Calculated properties

[r2SCAN] Cr1 Mo1 Ti2 (space group #129): ΔEf = 0.02 eV/atom
[G0W0@r²SCAN (with r²SCAN's spin-orbit coupling added)] S7 Sn2 Sr3 (space group #55): calculated Eg^dir (G0W0+SOC) = 1.76 eV, calculated energy of the minimum direct gap above Eg in G₀W₀ with SO coupling = 0.15 eV
[r2SCAN] Sr3Ti2VN6 (space group P4/nmm): cell volume per atom = 14.3 Å³ per atom
[r²SCAN+rVV10] anti-Ruddlesden–Popper Ca₄As₂O: net spin moment = 0.00 μB/atom
[PBEsol against the same mixture relaxed again] Al1 Co9 (space group #83), compare: mixture: formation energy with respect to competing phases (PBEsol) = 48 meV per atom
[r2SCAN] CdTe (space group Pbca): net spin moment = 0.00 μB/atom
[r2SCAN] Nb4 O15 Tc2 (space group #2): cell volume per atom = 11.8 Å³ per atom
[r2SCAN] Nb5Pd (space group Cmmm): ΔEf = -0.10 eV/atom
[r²SCAN+U fit to orders] Cr1 F6 Na4 (space group #123), transition: Néel: molecular-field Néel point (fit to ordered spin states) = 176 K, θCW (fit to energies of magnetic configurations) = -176 K, magnon bandwidth from energy mapping = 23 meV, magnon velocity vm by energy-mapping analysis = 14.9 km s⁻¹
[r2SCAN] Ti3Cr2PdGe3 (space group Amm2): max. atomic moment = 2.38 μ_B, magnetic polarization J = 0.22 T, magnitude of the spin polarization at the Fermi level = 23 %, ferromagnetic stabilization energy relative to the lowest competing magnetic order = 19 meV per magnetic atom
[r2SCAN] Sr2ErRuO6 (space group P21/c), (11-1) surface: E_surf = 1.23 J/m2
[r²SCAN+rVV10] Cl4 Mn3 Te2(010) surface (space group #58): E_surf = 0.25 J/m2